Calculated properties

crystal	method	remark	result
gas-phase reaction SeH(vinyl) → SeH2 + C2H2	PBE0-D3(BJ)	not checked against measurements	298 K reaction enthalpy 158.2 kJ mol⁻¹; entropy of reaction, ΔS_rxn (T = 298 K, P = 1 bar) 133 J/(mol K)
vapor-phase conversion of Rh(CH2CHCH2)3 and AlCl3 into Rh(CH2CHCH2)2Cl and Al(CH2CHCH2)Cl2 by exchange of ligands	r2SCAN-D4//ωB97X-D3(BJ)	not checked against measurements	ΔHr(T = 298 K) 89.8 kJ mol⁻¹
gas-phase ligand exchange Pt(MeCp)(CH3)3 + AlCl3 → Pt(CH3)3Cl + Al(MeCp)Cl2	PBE0-D3(BJ)//ωB97X-D3(BJ)	not checked against measurements	ΔHr(T = 298 K) 85.5 kJ mol⁻¹
vapor-phase conversion of MoO2Br2 and SiH2Cl2 into MoH(O)2Br and SiHBrCl2 by exchange of ligands	CCSD(T)//ωB97X-D3(BJ)	not checked against measurements	ΔHr(T = 298 K) 50.9 kJ mol⁻¹
gas-phase reaction SnMe3(OEt) → SnHMe3 + MeCHO	ωB97M(2)//PBE0-D3(BJ)	not checked against measurements	298 K reaction enthalpy 95.1 kJ mol⁻¹
the gas-phase reaction Al(CH3CH(CH3)O)I2 → Al(CH3)I2 + CH3CHO	PBE0-D3(BJ)	not checked against measurements	ΔHr(T = 298 K) 161.5 kJ mol⁻¹; ΔS_reaction (T = 298 K, P = 1 bar) 191 J/(mol K)
Al(CH3)3 + SiHCl3 → Al(SiCl3)(CH3)2 + CH4 (silylation, gas phase)	r2SCAN-D4//ωB97X-D3(BJ)	not checked against measurements	ΔHr(T = 298 K) -18.5 kJ mol⁻¹
the gas-phase reaction In(OEt)3 → InH(OEt)2 + MeCHO	r2SCAN-D4//PBE0-D3(BJ)	not checked against measurements	298 K reaction enthalpy 77.3 kJ mol⁻¹
vapor-phase conversion of WF6 and AlH3 into WHF5 and AlH2F by exchange of ligands	CCSD(T)//ωB97X-D3(BJ)	not checked against measurements	ΔHr(T = 298 K) -24.2 kJ mol⁻¹
gas-phase reaction Al(C2H5)Cl2 → Al(CH2)Cl2 + CH3	PBE0-D3(BJ)	not checked against measurements	ΔHr(T = 298 K) 344.4 kJ mol⁻¹; ΔS_reaction (T = 298 K, P = 1 bar) 159 J/(mol K)
the gas-phase reaction MoOCl2 → MoCl2 + O	RPBE//PBE0-D3(BJ)	not checked against measurements	ΔHr(T = 298 K) 673.9 kJ mol⁻¹
the gas-phase reaction Al(NEt2)3 + H2O → Al(NEt2)2(OH) + HNEt2	PBE0-D3(BJ)	not checked against measurements	298 K reaction enthalpy -48.7 kJ mol⁻¹; entropy of reaction, ΔS_rxn (T = 298 K, P = 1 bar) 46 J/(mol K)